Calculated properties

Task: estimate the r2SCAN+rVV10 result for BiGeTe3 (space group P-31m).
Answer: magnetic moment per atom 0.00 μ_B/atom

Q: What does r²SCAN give for Al8NbMo3N16H8 (space group P63/mmc)?
A: The magnetic moment per atom is 0.00 μ_B/atom.

Task: estimate the r²SCAN result for Pd3AuBi2Sb6 (space group R-3).
Answer: magnetic moment per atom 0.00 μ_B/atom

Q: What does r2SCAN+rVV10 give for AgScC2O6 (space group R-3)?
A: The magnetic moment per atom is 0.00 μ_B/atom.

Q: What does r2SCAN+U+rVV10 give for Mn9Co4O26 (space group P321) (remark: the magnetic order is undecided)?
A: The magnetic moment per atom is 0.74 μ_B/atom.

Task: estimate the r2SCAN+rVV10 result for K2SbOF5 (space group C2/m).
Answer: magnetic moment per atom 0.00 μ_B/atom

Q: What does r2SCAN+rVV10 give for Sr2BaGe4Se (space group I4/mcm)?
A: The magnetic moment per atom is 0.00 μ_B/atom.

Q: What does r2SCAN+rVV10 give for MoSn7AlCd7Cu16Te24Se8 (space group Cm)?
A: The magnetic moment per atom is 0.05 μ_B/atom.

Task: estimate the HSE06 result for Cu2SrO4 (space group Fmmm).
Answer: magnetic moment per atom 0.00 μ_B/atom

Q: What does r2SCAN+U give for pyrochlore Y2Hf2O7 (space group Fd-3m)?
A: The magnetic moment per atom is 0.00 μ_B/atom.

Q: What does r²SCAN give for MgCl2 (space group P42/mnm)?
A: The magnetic moment per atom is 0.00 μ_B/atom.

Task: estimate the r²SCAN result for CuGeTeO6 (space group C2).
Answer: magnetic moment per atom 0.00 μ_B/atom

Task: estimate the r2SCAN+rVV10 result for BiLaSbI3 (space group P3).
Answer: magnetic moment per atom 0.00 μ_B/atom

Task: estimate the optB86b-vdW result for MgLi5NaTe4 (space group P21/m).
Answer: magnetic moment per atom 0.00 μ_B/atom

Q: What does r²SCAN give for Ga16Os7Lu6 (space group Fm-3m)?
A: The magnetic moment per atom is 0.00 μ_B/atom.

Q: What does r²SCAN give for SrBaSiO4 (space group P21/c)?
A: The magnetic moment per atom is 0.00 μ_B/atom.

Task: estimate the r2SCANh result for IrGa7In6Cu14O28 (space group P-3).
Answer: magnetic moment per atom 0.00 μ_B/atom

Q: What does r²SCAN give for TaSr4Na6SbO12 (space group F222)?
A: The magnetic moment per atom is 0.00 μ_B/atom.

Task: estimate the r²SCAN result for CoReN2 (space group P-6m2) (remark: the magnetic order is undecided).
Answer: magnetic moment per atom 0.50 μ_B/atom

Q: What does r²SCAN give for ZnGeI4 (space group Cmcm)?
A: The magnetic moment per atom is 0.00 μ_B/atom.

Q: What does r2SCAN+U+rVV10 give for Fe5Mg3Na2O10 (space group P-1)?
A: The magnetic moment per atom is 0.00 μ_B/atom.

Task: estimate the r²SCAN result for Ba2YInO5 (space group Ima2).
Answer: magnetic moment per atom 0.00 μ_B/atom

Q: What does r²SCAN give for NiMnGe (space group P-62m)?
A: The magnetic moment per atom is 1.17 μ_B/atom.

Task: estimate the r2SCAN+rVV10 result for La2CsPS2 (space group P-3m1).
Answer: magnetic moment per atom 0.00 μ_B/atom